Within GGA-PBEsol, tetragonal In₃NAs₂ (I-4m2, #119) is found to have a calculated band gap of 0.00 eV.

cubic LiF (Fm-3m, #225) (at 20 GPa) was studied in r²SCAN+D3(BJ), where its calculated band gap equals 12.01 eV. Experiment gives LiF (NaCl structure, Fm-3m) at ambient pressure a band gap of 13.6 eV.

Al3PAs2 (P3m1) (+1% biaxial strain in the (10-10) plane) was studied in WC, where its hole mass (harmonic mean over directions) equals 0.278 m_e.

tetragonal Mo₂Ta (I4/mmm, #139) was studied in r²SCAN, where its volume equals 16.3 Å³/atom.